DFT results

Q: What does PET-OMat, harmonic (on a structure that the potential relaxed and DFT didn't) give for monoclinic Mn3Ni2O8 in C2/m?
A: The lowest optical phonon at Γ (negative if imaginary) by a learned potential is 172 cm⁻¹, the highest phonon at Γ without the LO shift by a learned potential is 663 cm⁻¹, the lowest phonon among the waves that double the cell (negative if imaginary) by a learned potential is 63 cm⁻¹, the most imaginary phonon (negative, or 0 if there is none) by a learned potential is 0 cm⁻¹, the top of the phonon spectrum by a learned potential is 689 cm⁻¹ and the mean phonon frequency by a learned potential is 393 cm⁻¹.

Q: What does r2SCAN give for monoclinic Cl2FLa in C2/c (without spin polarization)?
A: The shear modulus is 19 GPa and the Young's modulus is 50 GPa.

Task: estimate the r2SCAN+D4 result for monoclinic Br2S in P21.
Answer: energy of formation 0.1 eV/atom

Task: estimate the r2SCAN result for NiZnB in Cmcm.
Answer: energy of formation -0.1 eV/atom

Q: What does r2SCAN+rVV10 give for monoclinic CuF2·2H2O in C2/m?
A: The density is 3.15 g/cm³, the energy above competing phases is -6 meV/atom and the cohesive energy is 3.68 eV/atom.
Experimentally, it has a density of 2.934 g/cm³.

Q: What does r2SCAN give for tetragonal Au2MgO4 in I41/a?
A: The net moment is 0.0 μB/atom.

Task: estimate the r2SCAN+U result for hexagonal BFeO4Sr in P63.
Answer: calculated band gap 3.1 eV

Q: What does r2SCAN+U give for ScWO4 in Pmc21 (remark: the magnetic order is undecided)?
A: The net moment is 0.2 μB/atom.

Q: What does r2SCAN+U give for hexagonal OV in P-6m2?
A: The largest atomic moment is 2.15 μB, the magnetisation is 0.00 T and the lead of parallel spins over the best other order is -402.1 meV per magnetic atom.

Q: What does r2SCAN+U give for orthorhombic Al3FeO6 in Pna21?
A: The volume is 9 Å³/atom.

Q: What does PBE give for Ta4Co3B2 in Cmmm?
A: The net moment is 0.0 μB/atom.

Task: estimate the r2SCAN result for Zr6RhSb2 in P-62m.
Answer: volume 22 Å³/atom